Computed values

At the DFT (PBEsol) level, CdAs2O6 (cadmium metaarsenate) [P-31m] (+1.5% biaxial strain in the (0001) plane, other dimensions held) shows an E_strain of 6.412 meV per atom and a half-trace of the in-plane stress tensor (compression negative) of 6.474 GPa.
According to r2SCAN meta-GGA, MnS2 (manganese disulfide) [Pa-3] has a ρ of 4.691 g/cm³, a mean nearest-neighbor separation of 2.243 Å, an a of 5.524 Å and a mean distance between the manganese site and the 6 closest atoms of 2.308 Å. As measured, MnS2 (hauerite, Pa-3) has a density of 3.5 g/cm³.